Calculated properties

At the r2SCAN+rVV10 level, planar-constrained hexagonal h-AlN with 16.7% of the cations replaced by Mg and 16.7% by Si (pinned to the wurtzite polymorph's (0001) surface mesh, biaxial in-plane strain of -2%, cation disorder from a single Al32Mg8Si8N48 SQS) shows an average Bader charge of Al of 2.52 e, an average Bader charge of Mg of 1.70 e, an average Bader charge of Si of 3.18 e and an average Bader charge of N of -2.49 e.
At the r2SCAN+rVV10 level, Al-doped m-ZrO2 (P21/c, 12.5% cation substitution, 3.12% of O sites vacant for charge compensation, dopants filling successive cation planes normal to the polar-phase c axis) (fully relaxed Zr28Al4O62 supercell) (remark: the monoclinic phase is strongly distorted) shows an average Bader charge of Al of 2.59 e, an average Bader charge of Zr of 2.68 e and an average Bader charge of O of -1.38 e.
At the r2SCAN+rVV10 level, zinc-blende-type AlN alloyed with Zn and Ge at cation fractions of 25% and 25%, respectively (zero stress, one Al24Zn12Ge12N48 special quasirandom structure (SQS)) shows an average Bader charge of Al of 2.49 e, an average Bader charge of Ge of 2.05 e, an average Bader charge of Zn of 1.10 e and an average Bader charge of N of -2.04 e.
At the r2SCAN+rVV10 level, the antipolar Pbca phase of HfO2 with Al and V substituted on 3.12% and 3.12% of the cation sites, respectively (zero stress, one Hf30AlVO64 special quasirandom structure (SQS)) shows an average Bader charge of Al of 2.60 e, an average Bader charge of Hf of 2.73 e, an average Bader charge of V of 2.33 e and an average Bader charge of O of -1.36 e.
At the r2SCAN+rVV10 level, zinc-blende-type AlN alloyed with Mg and Ge at cation fractions of 8.33% and 8.33%, respectively (zero stress, one Al40Mg4Ge4N48 special quasirandom structure (SQS)) shows an average Bader charge of Al of 2.49 e, an average Bader charge of Ge of 2.04 e, an average Bader charge of Mg of 1.69 e and an average Bader charge of N of -2.39 e.
At the r2SCAN+rVV10 level, layered hexagonal (held flat) AlN with Ca on 16.7% of the cation sites and Zr on 16.7% of the cation sites (clamped to the wurtzite phase's (0001) plane at +1% biaxial strain, one quasi-random Al32Ca8Zr8N48 cell) shows an average Bader charge of Al of 2.50 e, an average Bader charge of Ca of 1.38 e, an average Bader charge of Zr of 2.28 e and an average Bader charge of N of -2.28 e.
According to r2SCAN+rVV10, aluminum-doped HfO2 in the polar Pca2_1 phase, Al on 12.5% of cation sites with compensating V_O on 3.12% of O sites (lattice-matched to the polar phase's (001) plane under +2% biaxial strain, own minimum-energy orientation, cation disorder from a single Hf28Al4O62 SQS) (remark: the best-oriented polar phase is strongly distorted) has an average Bader charge of Al of 2.59 e, an average Bader charge of Hf of 2.73 e and an average Bader charge of O of -1.40 e.
According to r2SCAN+rVV10, non-polar orthorhombic HfO2 (space group Pbcn) co-doped with 9.38 cat.% Al and 9.38 cat.% V (zero stress, one Hf26Al3V3O64 special quasirandom structure (SQS)) has an average Bader charge of Al of 2.60 e, an average Bader charge of Hf of 2.73 e, an average Bader charge of V of 2.38 e and an average Bader charge of O of -1.34 e.
At the r2SCAN+rVV10 level, planar-constrained hexagonal h-AlN with 12.5% of the cations replaced by In and 12.5% by Gd (zero stress, one Al36In6Gd6N48 special quasirandom structure (SQS)) shows an average Bader charge of Al of 2.50 e, an average Bader charge of Gd of 1.86 e, an average Bader charge of In of 1.61 e and an average Bader charge of N of -2.31 e.
According to r2SCAN+rVV10, zinc-blende-type AlN alloyed with Be and Ge at cation fractions of 16.7% and 16.7%, respectively (zero stress, one Al32Be8Ge8N48 special quasirandom structure (SQS)) has an average Bader charge of Al of 2.49 e, an average Bader charge of Ge of 2.05 e, an average Bader charge of Be of 1.73 e and an average Bader charge of N of -2.29 e.
According to r2SCAN+rVV10, B/La co-doped rocksalt AlN with 8.33% B and 8.33% La on the cation sites (zero stress, one Al40B4La4N48 special quasirandom structure (SQS)) has an average Bader charge of Al of 2.52 e, an average Bader charge of La of 1.82 e, an average Bader charge of B of 2.22 e and an average Bader charge of N of -2.44 e.
At the r2SCAN+rVV10 level, planar-constrained hexagonal h-Al0.67Sc0.33N with 2.08% of the cations replaced by Zn and 2.08% by Ti (zero stress, one Al30Sc16TiZnN48 special quasirandom structure (SQS)) shows an average Bader charge of Al of 2.51 e, an average Bader charge of Sc of 1.88 e, an average Bader charge of Zn of 1.09 e, an average Bader charge of Ti of 2.07 e and an average Bader charge of N of -2.26 e.
According to r2SCAN+rVV10, layered hexagonal (held flat) Al0.67Sc0.33N with Ca on 8.33% of the cation sites and Ti on 8.33% of the cation sites (stress-free, one quasi-random Al24Sc16Ti4Ca4N48 cell) has an average Bader charge of Al of 2.50 e, an average Bader charge of Sc of 1.88 e, an average Bader charge of Ti of 2.05 e, an average Bader charge of Ca of 1.40 e and an average Bader charge of N of -2.16 e.
At the r2SCAN+rVV10 level, aluminum and tungsten co-doped tetragonal-phase HfO2 (P42/nmc), at 6.25% and 3.12% of cation sites, respectively (zero stress, one Hf29Al2WO64 special quasirandom structure (SQS)) (remark: the tetragonal cell is distorted, and is tetragonal only on average) shows an average Bader charge of Al of 2.59 e, an average Bader charge of Hf of 2.73 e, an average Bader charge of W of 3.14 e and an average Bader charge of O of -1.37 e.
According to r2SCAN+rVV10, the zinc blende polymorph of AlN with an anion-site As fraction of 8.33% (fully relaxed Al48N44As4 supercell) has an average Bader charge of Al of 2.47 e, an average Bader charge of N of -2.49 e and an average Bader charge of As of -2.26 e.
At the r2SCAN+rVV10 level, the zinc blende polymorph of Al0.67Sc0.33N with an anion-site P fraction of 2.08% (zero stress, one Al32Sc16PN47 special quasirandom structure (SQS)) shows an average Bader charge of Al of 2.48 e, an average Bader charge of Sc of 1.87 e, an average Bader charge of N of -2.27 e and an average Bader charge of P of -2.34 e.
At the r2SCAN+rVV10 level, planar-constrained hexagonal h-AlN with 8.33% of the cations replaced by Ca and 8.33% by Ti (pinned to the wurtzite polymorph's (0001) surface mesh, biaxial in-plane strain of -2%, cation disorder from a single Al40Ca4Ti4N48 SQS) shows an average Bader charge of Al of 2.52 e, an average Bader charge of Ca of 1.33 e, an average Bader charge of Ti of 2.05 e and an average Bader charge of N of -2.38 e.